{"formula": "BaNi2Ga2", "sg": "C2/m", "xc": "rSCAN", "computed electronic band gap [eV]": 0.00}
{"formula": "Ag2ZnPbS4", "sg": "I-4", "xc": "DFT-HSE06", "V/N [Å^3/atom]": 24.0}
{"formula": "Ta2AlC MAX phase", "case": "-1.2% biaxial strain parallel to (10-10)", "xc": "DFT-PBEsol", "density of states within about 0.2 eV of the Fermi energy [states/eV per atom]": 0.336, "strain energy Es [meV per atom]": 5.139, "avg. in-plane stress (+ = tension) [GPa]": -4.883}
{"formula": "La2Pd2PBiO2", "sg": "P4mm", "xc": "DFT-HSE06", "V/N [Å^3/atom]": 19.6}
{"formula": "B2Al4AsSb5", "sg": "P3m1", "case": "+2.25% shear deformation between [0001] and [1-100]", "xc": "DFT-r2SCAN", "remark": "without LO-TO splitting", "maximum zone-center phonon frequency (no LO-TO splitting) [1/cm]": 545}
{"formula": "Sc4GaPS2", "sg": "P2/m", "xc": "DFT-HSE06", "computed electronic band gap [eV]": 0.00}
{"formula": "yellow HgI2", "sg": "Cmc21", "case": "under an applied pressure of 0.5 GPa", "measured": "HgI2 (tetragonal, P42/nmc) at ambient pressure: band gap 2.15 eV", "xc": "HSE06+D3", "computed smallest direct gap [eV]": 3.183}
{"formula": "NaLi2BiI6", "sg": "R3", "case": "-1.5% biaxial strain parallel to (0001)", "xc": "DD-RSH-CAM+SOC", "computed smallest direct gap [eV]": 2.917}
{"formula": "TaRhPdAg", "sg": "Pmmm", "xc": "PET-MAD-S 1.6 (machine-learned potential)", "V/N [Å^3/atom]": 15.6}
{"formula": "Mo2CP", "sg": "P63/mmc", "xc": "DFT-PBEsol", "lowest Γ-point phonon frequency excluding acoustic modes (imaginary reported as negative) [1/cm]": 84.89}
{"formula": "Co3Ni2", "sg": "C2/m", "xc": "DFT-r2SCAN", "D_calc [g/cm^3]": 9.189, "average nearest-neighbor distance ⟨dNN⟩ [angstrom]": 2.441, "cell length a [angstrom]": 7.713, "unit-cell parameter b [angstrom]": 3.533, "c lattice constant [angstrom]": 5.457, "β angle of the conventional unit cell [degrees]": 134.4}
{"formula": "SrAgI3Br3", "sg": "P1", "xc": "DFT-PBEsol", "remark": "doubtful: the cell and its end members may not have kept one structure", "energy of mixing ΔE_mix (reference states: SrAgBr6 and SrAgI6, both in space group P-1) [meV per atom]": -10.99}
{"formula": "2H-WS2", "case": "-0.75% biaxial strain parallel to (0001)", "measured": "unstrained WS2 (2H, P63/mmc): band gap 1.4 eV (bulk, indirect)", "xc": "DD-RSH-CAM", "computed electronic band gap [eV]": 1.58}
{"formula": "BaMgAsBr", "sg": "P4/nmm", "xc": "DFT-r2SCAN", "conduction-band effective mass [m_e]": 0.34}
{"formula": "NaC2O2", "sg": "C2/m", "xc": "DFT-PBEsol", "lowest Γ-point phonon frequency excluding acoustic modes (imaginary reported as negative) [1/cm]": 83.82, "orientationally averaged electronic relative permittivity εr,∞": 2.652, "long-wavelength index of refraction (isotropic average)": 1.629}
{"formula": "Pb2SnSeS2", "sg": "C2/c", "xc": "DFT-r2SCAN", "V/N [Å^3/atom]": 26.9}